DFT results

A (010)-oriented surface of In3AsS3 (space group Cm) (10.1 Å film) was studied in r2SCAN+rVV10, where its surface energy σ equals 0.56 J/m^2.
The (010) surface of Pb5CdS6 (space group C2/m) (6.2 Å film) was studied in MACE-MPA-0 (machine-learned potential), where its surface energy σ equals 0.40 J/m^2.
Within HSE, a (100)-oriented surface of intermetallic PtPd2Ag6 (space group C2/m) (4.2 Å film) (remark: doubtful: it includes the strain energy of another functional's geometry) is found to have a surface energy σ of 1.12 J/m^2.
Within HSE12, a (110)-oriented surface of intermetallic Mg2Y2Cu (space group Ibam) (11.5 Å film) (remark: doubtful: it includes the strain energy of another functional's geometry) is found to have a surface energy σ of 0.99 J/m^2.
A (010)-oriented surface of strontium silver germanide (Sr2Ag2Ge) (space group C2/c) (6.0 Å film) was studied in GGA-PBEsol, where its surface energy σ equals 0.76 J/m^2.
Within SevenNet-0 (machine-learned potential), the (010) surface of Sn2BiSbSe5 (space group Cm) (8.8 Å film) is found to have a surface energy σ of 0.11 J/m^2.
The (010) surface of Sc3Cu (space group Pnma) (4.3 Å film) was studied in r2SCAN+D3(BJ)-ATM, where its surface energy σ equals 1.73 J/m^2.
Within r²SCAN, the (11-20) surface of Cd3Zn2SeTe4 (space group R3m) (4.4 Å film) is found to have a surface energy σ of 0.23 J/m^2.
Within PET-OMAD-S (machine-learned potential), the (001) surface of InGaTe3 (space group P21/c) (11.0 Å film) is found to have a surface energy σ of 0.30 J/m^2.
Within HSE, the (010) surface of Mg2Cd2S3Se (space group Cm) (6.2 Å film) is found to have a surface energy σ of 0.46 J/m^2.
The (110) surface of SrSbS2I (space group P21/m) (8.4 Å film) was studied in HISS (remark: doubtful: it includes the strain energy of another functional's geometry), where its surface energy σ equals 0.12 J/m^2.
Within r2SCAN+rVV10, a (100)-oriented surface of calcium lead telluride (Ca4PbTe5) (space group I4/mmm) (9.0 Å film) is found to have a surface energy σ of 0.69 J/m^2.
Within GGA-PBEsol, a (10-10)-oriented surface of intermetallic Nb2PdAl3 (space group P63/mmc) (4.5 Å film) is found to have a surface energy σ of 2.20 J/m^2.
A (100)-oriented surface of intermetallic Pt2Au (space group I4/mmm) (7.0 Å film) was studied in r²SCAN, where its surface energy σ equals 1.63 J/m^2.
Within r²SCAN, a (11-20)-oriented surface of intermetallic Mg2LaZn2Sn2 (space group R-3m) (11.7 Å film) is found to have a surface energy σ of 0.66 J/m^2.
A (001)-oriented surface of intermetallic LaAu4 (space group I4/mmm) (9.7 Å film) was studied in TM (remark: doubtful: it includes the strain energy of another functional's geometry), where its surface energy σ equals 1.06 J/m^2.
A (010)-oriented surface of intermetallic SrZn2Al5 (space group Immm) (14.6 Å film) was studied in PET-OMAD-S (machine-learned potential), where its surface energy σ equals 0.80 J/m^2.
The (001) surface of Cu2In (space group Cmcm) (4.3 Å film) was studied in HSE (remark: doubtful: it includes the strain energy of another functional's geometry), where its surface energy σ equals 0.86 J/m^2.
A (001)-oriented surface of NaO4I (space group C2/c) (8.8 Å film) was studied in r²SCAN, where its surface energy σ equals 0.25 J/m^2.
The (101) surface of Ti4VBi2 (space group I4/mcm) (11.4 Å film) was studied in MACE-MPA-0 (machine-learned potential), where its surface energy σ equals 1.24 J/m^2.
Within GGA-PBEsol, the (001) surface of La2Ni3Si2 (space group C2/m) (5.9 Å film) is found to have a surface energy σ of 1.60 J/m^2.
A (010)-oriented surface of calcium gold bismuth selenide (CaAuBiSe3) (space group P21/m) (4.0 Å film) was studied in PET-OMAD-S (machine-learned potential), where its surface energy σ equals 0.35 J/m^2.
Within WC, a (110)-oriented surface of rhodium iridium telluride (RhIr2Te6) (space group C2/m) (7.9 Å film) (remark: doubtful: it includes the strain energy of another functional's geometry) is found to have a surface energy σ of 1.12 J/m^2.
A (100)-oriented surface of barium iron silicide (BaFe2Si2) (space group I4/mmm) (8.1 Å film) was studied in LDA (remark: doubtful: it includes the strain energy of another functional's geometry), where its surface energy σ equals 1.45 J/m^2.